compound & space group & method & remark & formation enthalpy [eV/atom] & measured \\
\hline
Ca3SnGe5P6 & Cm, no. 8 & LDA & doubtful: it includes the strain energy of another functional's geometry & -0.5 & - \\
MgTlO6Cl & P312, no. 149 & PBEsol & doubtful: two programs disagree under PBEsol & -0.5 & - \\
Zr3CuAs & Cmcm, no. 63 & HSE06 & doubtful: it relaxed to a cell whose proportions differ from the given one's by over 8% & -0.5 & - \\
Cs2AgBr7 & I4/mmm, no. 139 & LDA & - & -1.3 & - \\
antimony telluride & Fdd2, no. 43 & MS0 & doubtful: it includes the strain energy of another functional's geometry & 0.0 & Sb2Te3 (rhombohedral, R-3m): formation enthalpy -56.5 kJ/mol (298 K) \\
HfZr3Co4Pd4In4 & P-43m & LDA & doubtful: it includes the strain energy of another functional's geometry & -0.5 & - \\
Sc5Co4Sb & P4/mmm, no. 123 & HSE06 & doubtful: it relaxed to a cell whose proportions differ from the given one's by over 8% & -0.5 & - \\
Ca2Rh & I4/mmm, no. 139 & optB88-vdW & - & -0.4 & - \\
HfZrGeSe6 & P3m1, no. 156 & PBEsol & - & -0.7 & - \\
AuIn & P21/m, no. 11 & HSE06 & - & -0.2 & AuIn (phase not stated): formation enthalpy -10.8 kcal/mol, or -0.234 eV/atom (298.15 K) \\
Ru6Cd5P & Immm, no. 71 & r2SCAN & - & 0.2 & - \\
K3MoSe4 & I-43m, no. 217 & r2SCAN & - & -1.1 & - \\
Nb4AlGeC2 & P-6m2, no. 187 & PET-OMat-S (machine-learned potential) & - & -0.5 & - \\
IrCuS4 & Cmmm & r2SCAN+rVV10 & - & -0.1 & - \\
Pb6CdTe7 & I4/mmm & SOGGA & doubtful: it includes the strain energy of another functional's geometry & -0.3 & - \\
Sc4CSeS2 & Cmme, no. 67 & r2SCAN+D3(BJ)-ATM & - & -1.8 & - \\